| Formula | Space group | Method | Result |
|---|---|---|---|
| Ca₃Ta₃WN₈ | R-3m | r2SCAN | shear modulus G 137 GPa; Young modulus 332 GPa; Poisson's ratio ν 0.21; ρ 8.51 g cm⁻³; bulk modulus 193 GPa; universal anisotropy index A^U 0.25 |
| In₂HfI₂Cl₄ | C2/m | r2SCAN+rVV10 | enthalpy of formation -1.4 eV atom⁻¹ |